First-principles data

Crystal  System  Functional  Remark  Result
a-InGaZnO₄  Zn atom (bonded to 4 O; 3.88 Å from the defect) at interstitial H (charge -1; as a hydroxyl; nearest metals Zn at 2.3 Å, Ga at 2.3 Å, In at 2.6 Å, Ga at 2.7 Å and Ga at 3.2 Å)  HSE06 on r2SCAN geometries  such values missed their lab check; a learned potential made the glass; it may ionize in a larger cell; metals trap two of the electrons, and in HSE06 such forms are almost never as stable as charge +1; includes a lasting rearrangement of the glass  ⁶⁷Zn quadrupole coupling constant (C_Q) 44.1 MHz
amorphous SiO2 with 4.1 OH per nm²  bis(ethylcyclopentadienyl)ruthenium adsorbed on a full inhibitor layer of 2,2,6,6-tetramethyl-3,5-heptanedione (enol) (bound by Hthd + OH* → C11H19O2* + H2O; 1.4 per nm²), less one molecule per cell,, 1.45 nm² cell, gas at 10 Pa  transition-state theory on r2SCAN+rVV10  not checked against measurements; one patch of a glass that a learned potential made; the slab has a lower form; with estimated vibrations  common logarithm of the fraction of sites occupied by the intact molecule at equilibrium at 250 °C, disregarding reactions -5.6